| Crystal | Space group | Functional | dNN(Ir–F) [Å] | dNN(Li–F) [Å] | dNN(Ag–F) [Å] |
|---|---|---|---|---|---|
| monoclinic IrAgLiF6 | No. 15 | DFT-r2SCAN | 1.93 | 1.98 | 2.36 |